Calculated properties

1. an O vacancy with added 2 H near the interface of amorphous SiO2 on amorphous InGaZnO4 (model 2), 3.2 Å into the amorphous InGaZnO4 from interface 1: HSE06 (remark: one site in one model; a metastable level; the glass itself may hold the carrier; the passivant doesn't stay bonded at the defect; includes a wider rearrangement of the stack; an unsure charge correction; this method missed its lab check) (+3/+2) charge transition level above the VBM of amorphous InGaZnO4 1.84 eV